Computed values

LAK on r2SCAN geometries run on amorphous In-Zn oxide (In:Zn = 5:1), In atom (bonded to 6 O at 2.10 to 2.25 Å), defect-free, quenched sample 4 (remark: such values missed their lab check, which had only other elements; a learned potential made the glass) finished: indium-115 quadrupolar coupling C_Q = -138 MHz